DFT results

MgH2OCl2 (Pnma), (100) surface, 8.8 Å film
functional: DFT-HSE06
surface energy γ: 0.20 J/m^2

Rb2CaSn2Se4 (C2/m), (010) surface, 8.3 Å film
functional: BEEF-vdW
remark: doubtful: it includes the strain energy of another functional's geometry
surface energy γ: 0.33 J/m^2

orthorhombic Cs2NiPo2 (Immm), (0 1 0) surface plane, slab thickness = 8.4 Å
functional: DFT-r2SCAN
surface energy γ: 0.31 J/m^2

hexagonal PdPt3 (P6_3/mmc), (10-10) surface plane, slab thickness = 9.4 Å
functional: DFT (LDA)
remark: doubtful: it includes the strain energy of another functional's geometry
surface energy γ: 1.66 J/m^2

monoclinic Ge4Pt2Rh (C2/m), (0 1 0) surface plane, slab thickness = 8.4 Å
functional: DFT-PBEsol
surface energy γ: 1.38 J/m^2

tetragonal AtPZn2 (I-42d), (1 1 0) surface plane, slab thickness = 8.5 Å
functional: DFT-PBEsol
surface energy γ: 0.40 J/m^2

tetragonal Ge2WZr2 (P4/mbm), (1 0 0) surface plane, slab thickness = 6.8 Å
functional: WC
remark: doubtful: it includes the strain energy of another functional's geometry
surface energy γ: 2.48 J/m^2

rhombohedral NiPt2Si4 (R-3m), (10-11) surface plane, slab thickness = 9.7 Å
functional: DFT-HSE06
remark: doubtful: it includes the strain energy of another functional's geometry
surface energy γ: 1.16 J/m^2

tetragonal In2SbSe (P4/mmm), (1 1 0) surface plane, slab thickness = 8.9 Å
functional: BEEF-vdW
remark: doubtful: it includes the strain energy of another functional's geometry
surface energy γ: 0.30 J/m^2

cubic GaLiSi (F-43m), (1 1 0) surface plane, slab thickness = 16.4 Å
functional: DFT-r2SCAN
surface energy γ: 1.02 J/m^2

Sc5IrPt4 (P4/mmm), (101) surface, 12.8 Å film
functional: r2SCAN+SOC
remark: doubtful: it includes the strain energy of another functional's geometry
surface energy γ: 1.97 J/m^2

hexagonal B4CaNb (P6/mmm), (11-20) surface plane, slab thickness = 6.2 Å
functional: r2SCAN+D3(BJ)
surface energy γ: 2.96 J/m^2